Computed values

Task: estimate the transition-state theory on r²SCAN+rVV10 result for the reaction Hf(OtBu)4 → C16H35HfO4* + H* (by C-H scission; Hf(OtBu)4 = tetrakis(tert-butoxo)hafnium) at a full inhibitor layer of 3-hexyne (bound by hexyne → C6H9* + ½ H2; 3.2 per nm²) on Ru (0001), bare (1.57 nm² cell, gas at 10 Pa) (remark: not checked against measurements; an unconfirmed saddle; assumes that the H is carried off; the inhibitors move aside, over an unknown barrier; with estimated vibrations).
Answer: log10 of the site-normalised net rate (s⁻¹) at 150 °C, parallel reactions not considered -20.3, log10 of the site-normalised net rate (s⁻¹) at 250 °C, parallel reactions not considered -17.5 and log10 of the site-normalised net rate (s⁻¹) at 350 °C, parallel reactions not considered -15.6

Q: What does transition-state theory on rev-vdW-DF2//r²SCAN+rVV10 give for the reaction SiH2I2 → SiHI2* + H* on Cu (111), bare (0.88 nm² cell, gas at 10 Pa) (remark: this method missed its lab check on sticking probabilities; assumes that the H is carried off; the adsorbed molecule has a nearly broken bond; with estimated vibrations)?
A: The log10 of the site-normalised net rate (s⁻¹) at 150 °C, parallel reactions not considered is -0.6, the log10 of the site-normalised net rate (s⁻¹) at 250 °C, parallel reactions not considered is 2.0, the log10 of the site-normalised net rate (s⁻¹) at 350 °C, parallel reactions not considered is 3.7 and the log10 of the site-normalised net rate (s⁻¹) at 450 °C, parallel reactions not considered is 4.0.

Q: What does transition-state theory on r²SCAN+rVV10 give for the reaction Mo(cht)(CO)3 → Mo(cht)(CO)2* + CO (Mo(cht)(CO)3 = tricarbonyl(cycloheptatriene)molybdenum) at a full inhibitor layer of (dimethylamino)trimethylsilane (bound by SiMe3(NMe2) + H* → SiC3H9* + C2H7N; 2.8 per nm²) on amorphous SiO2 with 4.1 OH/nm² (1.45 nm² cell, gas at 10 Pa) (remark: not checked against measurements; a spectator ligand has slipped on or left its metal; from a constrained structure, not a true saddle; one patch of a glass that a learned potential made; the slab has a lower form; with estimated vibrations)?
A: The log10 of the site-normalised net rate (s⁻¹) at 150 °C, parallel reactions not considered is -31.0, the log10 of the site-normalised net rate (s⁻¹) at 250 °C, parallel reactions not considered is -25.4 and the log10 of the site-normalised net rate (s⁻¹) at 350 °C, parallel reactions not considered is -21.5.

Task: estimate the transition-state theory on r²SCAN+rVV10 result for the reaction MoCp2H2 → C10H11Mo* + H* (by C-H scission; MoCp2H2 = bis(cyclopentadienyl)dihydridomolybdenum) at a full inhibitor layer of acetic acid (bound by AcOH → C2H3O2* + ½ H2; 7.4 per nm²) on W (110), bare (1.48 nm² cell, gas at 10 Pa) (remark: not checked against measurements; from a constrained structure, not a true saddle; the final products' energy is unknown; with estimated vibrations).
Answer: log10 of the site-normalised net rate (s⁻¹) at 150 °C, parallel reactions not considered -90.8, log10 of the site-normalised net rate (s⁻¹) at 250 °C, parallel reactions not considered -73.6 and log10 of the site-normalised net rate (s⁻¹) at 350 °C, parallel reactions not considered -61.9

Q: What does transition-state theory on r²SCAN+rVV10 give for the reaction [C4H10O3P]* + Mo(PhEt)2 → [C4H10O3P]Mo(PhEt)* + PhEt (Mo(PhEt)2 = bis(ethylbenzene)molybdenum) at a full inhibitor layer of butylphosphonic acid (bound by BuPO3H2 → PC4H10O3* + ½ H2; 5.6 per nm²), less one molecule per cell, on clean TiN (100) facet (1.78 nm² cell, gas at 10 Pa) (remark: not checked against measurements; from a constrained structure, not a true saddle; its electronic state is in doubt; the final products' energy is unknown; with estimated vibrations)?
A: The log10 of the site-normalised net rate (s⁻¹) at 150 °C, parallel reactions not considered is -59.8, the log10 of the site-normalised net rate (s⁻¹) at 250 °C, parallel reactions not considered is -48.7 and the log10 of the site-normalised net rate (s⁻¹) at 350 °C, parallel reactions not considered is -41.2.

Q: What does transition-state theory on HSE06-D3(BJ)//r²SCAN+rVV10 give for the reaction [C4H9S]* + Ru(EtCp)2 → EtCp* + [C4H9S]Ru(EtCp) (Ru(EtCp)2 = bis(ethylcyclopentadienyl)ruthenium) at a full inhibitor layer of butanethiol (bound by BuSH + OH* → C4H9S* + H2O; 3.3 per nm²), less one molecule per cell, on amorphous HfO2 with 6.7 OH/nm² (1.19 nm² cell, gas at 10 Pa) (remark: not checked against measurements; a lower path may exist; from a constrained structure, not a true saddle; one patch of a glass that a learned potential made; the constraint may raise the top; the separated products may be too high; the true top may be higher; with estimated vibrations)?
A: The log10 of the site-normalised net rate (s⁻¹) at 150 °C, parallel reactions not considered is -37.5, the log10 of the site-normalised net rate (s⁻¹) at 250 °C, parallel reactions not considered is -30.7 and the log10 of the site-normalised net rate (s⁻¹) at 350 °C, parallel reactions not considered is -26.1.

Q: What does transition-state theory on optB88-vdW//r²SCAN+rVV10 give for the reaction HBpin → B(pin)* + H* (HBpin = pinacolborane) on Mo (110), bare (1.12 nm² cell, gas at 10 Pa) (remark: r2SCAN+rVV10 missed its lab check on sticking probabilities; assumes that the H is carried off)?
A: The log10 of the site-normalised net rate (s⁻¹) at 150 °C, parallel reactions not considered is 4.4, the log10 of the site-normalised net rate (s⁻¹) at 250 °C, parallel reactions not considered is 4.3, the log10 of the site-normalised net rate (s⁻¹) at 350 °C, parallel reactions not considered is 4.3 and the log10 of the site-normalised net rate (s⁻¹) at 450 °C, parallel reactions not considered is 4.2.

Task: estimate the transition-state theory on rev-vdW-DF2//r²SCAN+rVV10 result for the reaction MoCl5 → MoCl4* + Cl* at a full inhibitor layer of trimethoxy(propyl)silane (bound by Si(nPr)(OMe)3 + H* → SiC5H13O2* + CH4O; 2.0 per nm²) on amorphous TiO2 with 4.1 OH/nm² (1.46 nm² cell, gas at 10 Pa) (remark: not checked against measurements; from a constrained structure, not a true saddle; one patch of a glass that a learned potential made; the product can fall back, so it assumes a further step that takes 1 s; the true top may be higher; with estimated vibrations).
Answer: log10 of the site-normalised net rate (s⁻¹) at 250 °C, parallel reactions not considered -3.2, log10 of the site-normalised net rate (s⁻¹) at 400 °C, parallel reactions not considered -5.6 and log10 of the site-normalised net rate (s⁻¹) at 550 °C, parallel reactions not considered -7.2